Computed values

DFT-r2SCAN gives the alpha-Y2Si2O7(01-1) surface (top layer O, then YO, from the bulk band edges) an electron affinity of 1.3 eV. DFT-HSE06 gives a random alloy of SrGd1.75Y0.25O4 (Pnma) a calculated band gap of 5.1 eV. DFT-HSE06 gives the (102) surface of Cd4TeSe2S (I-42m) (ending in Cd4TeSe2S over Cd4TeSe2S, from the bulk band edges) an electron affinity of 4.6 eV. DFT-r2SCAN predicts that the Mg3Au2Sn(001) surface (P4/mmm) (top layer half a plane of Sn, then Mg) has a surface energy of 0.7 J/m².